{"compound": "methyl-terminated amorphous SiO2 with residual OH (2.8 Si-CH3 and 1.4 OH per nm²), a model of SiOCH", "system": "reaction O-H* + Ru(EtCp)2 → O-Ru(EtCp)* + EtCpH (Ru(EtCp)2 = bis(ethylcyclopentadienyl)ruthenium) at a full inhibitor layer of (diethylamino)trimethylsilane (bound by SiMe3(NEt2) + H* → SiC3H9* + C4H11N; 0.7 per nm²), supercell area of 1.45 nm²", "method": "rev-vdW-DF2//r2SCAN+rVV10", "remark": "not checked against measurements; one patch of a glass that a learned potential made; the slab may have a lower form", "transition-state energy (relative to the separated reactants) [eV]": 1.83, "activation barrier (from the adsorbed state) [eV]": 2.55, "shift of the transition-state energy by the inhibitor (inhibited less uninhibited surface, each at its best site) [eV]": 0.63, "reaction energy (from the separated reactants to the adsorbed products) [eV]": 1.00, "reaction energy (from the separated reactants to the separated products) [eV]": 2.39}
{"compound": "bare Ru(0001) surface", "system": "reaction [C2H3O2]* + AlMe2(OiPr) → Me* + [C2H3O2]AlMe(OiPr)* (AlMe2(OiPr) = isopropoxodimethylaluminium) at a full inhibitor layer of acetic acid (bound by AcOH → C2H3O2* + ½ H2; 7.6 per nm²), supercell area of 1.57 nm²", "method": "optB88-vdW//r2SCAN+rVV10", "remark": "not checked against measurements", "transition-state energy (relative to the separated reactants) [eV]": 0.80, "activation barrier (from the adsorbed state) [eV]": 1.84, "reaction energy (from the separated reactants to the adsorbed products) [eV]": -0.68}
{"compound": "bare TiN(100)", "system": "reaction RuO4 → RuO3* + O* at a full inhibitor layer of trimethoxy(phenyl)silane (bound by SiPh(OMe)3 → SiC8H11O2* + CH3O*; 1.1 per nm²), less one molecule per cell,, 1.78 nm² cell", "method": "r2SCAN+rVV10", "remark": "not checked against measurements; an unconfirmed saddle; other bonds change too", "transition-state energy (relative to the separated reactants) [eV]": -7.43, "shift of the transition-state energy by the inhibitor (inhibited less uninhibited surface, each at its best site) [eV]": -0.45}
{"compound": "OH-terminated amorphous Al2O3 (7.2 OH nm⁻²)", "system": "reaction O-H* + MoF6 → O-MoF5* + HF at a full inhibitor layer of ethanol (bound by EtOH + OH* → C2H5O* + H2O; 5.4 per nm²), supercell area of 1.11 nm²", "method": "HSE06-D3(BJ)//r2SCAN+rVV10", "remark": "not checked against measurements; from a constrained structure, not a true saddle; one patch of a glass that a learned potential made; the slab has a lower form", "transition-state energy (relative to the separated reactants) [eV]": 0.13, "activation barrier (from the adsorbed state) [eV]": 0.58, "shift of the transition-state energy by the inhibitor (inhibited less uninhibited surface, each at its best site) [eV]": 1.39}
{"compound": "bare W(110)", "system": "reaction Hf(NMe2)4 → Hf(NMe2)3* + NMe2* (Hf(NMe2)4 = tetrakis(dimethylamido)hafnium) at a full inhibitor layer of pyrrole (bound by pyrrole → C4H4N* + ½ H2; 4.7 per nm²), less one molecule per cell,, 1.48 nm² cell", "method": "r2SCAN+rVV10", "remark": "not checked against measurements", "transition-state energy (relative to the separated reactants) [eV]": 0.44, "activation barrier (from the adsorbed state) [eV]": 1.62, "shift of the transition-state energy by the inhibitor (inhibited less uninhibited surface, each at its best site) [eV]": 4.02, "reaction energy (from the separated reactants to the adsorbed products) [eV]": 0.08}
{"compound": "amorphous Si3N4 with surface densities of 4.3 NH2 and 4.3 NH per nm²", "system": "reaction N-H* + HfCp2Cl2 → N-Hf(C5H5)2Cl* + HCl (HfCp2Cl2 = dichlorobis(cyclopentadienyl)hafnium), supercell area of 1.16 nm²", "method": "rev-vdW-DF2//r2SCAN+rVV10", "remark": "r2SCAN+rVV10 missed its lab check on barriers; its edge-sharing tetrahedra may be unusually reactive; one patch of a glass that a learned potential made; the slab has a lower form", "transition-state energy (relative to the separated reactants) [eV]": 0.05}
{"compound": "amorphous HfO2 with 6.7 OH per nm²", "system": "reaction HfCl4 → HfCl3* + Cl* at a full inhibitor layer of iodoethane (bound by EtI → C2H5* + I*; 1.7 per nm²), less one molecule per cell,, 1.19 nm² cell", "method": "r2SCAN+rVV10", "remark": "not checked against measurements; one patch of a glass that a learned potential made", "transition-state energy (relative to the separated reactants) [eV]": -1.26, "activation barrier (from the adsorbed state) [eV]": 1.24, "shift of the transition-state energy by the inhibitor (inhibited less uninhibited surface, each at its best site) [eV]": 1.02, "reaction energy (from the separated reactants to the adsorbed products) [eV]": -1.37}
{"compound": "bare Cu(111) surface", "system": "reaction Ru(EtCp)2 → C14H17Ru* + H* (by C-H scission; Ru(EtCp)2 = bis(ethylcyclopentadienyl)ruthenium) at a full inhibitor layer of pyridine (bound by pyridine → C5H4N* + ½ H2; 4.7 per nm²), supercell area of 1.48 nm²", "method": "r2SCAN+rVV10", "remark": "not checked against measurements; the inhibitors move aside, over an unknown barrier", "transition-state energy (relative to the separated reactants) [eV]": 1.96, "activation barrier (from the adsorbed state) [eV]": 2.59, "shift of the transition-state energy by the inhibitor (inhibited less uninhibited surface, each at its best site) [eV]": 2.01, "reaction energy (from the separated reactants to the adsorbed products) [eV]": 1.51}